orthorhombic In2AlP2Sb (Imm2, #44), +1% axial strain in the [001] direction
functional: GGA-PBEsol
strain energy: 0.456 meV/atom
σ (uniaxial, tension positive): 0.562 GPa

orthorhombic TaMoCo2 (Cmmm, #65), applied [001]–[100] shear of +3.6%
functional: GGA-PBE
strain energy: 1.348 meV/atom
τ: 0.859 GPa

orthorhombic TiW (Cmmm, #65), (001)-plane biaxial strain: -2%
functional: revPBE
remark: doubtful
strain energy: 13.04 meV/atom

cubic stannic sulfide (Fd-3m, #227), +2% axial strain in the [110] direction
functional: r2SCAN meta-GGA
strain energy: 2.123 meV/atom
σ (uniaxial, tension positive): 1.409 GPa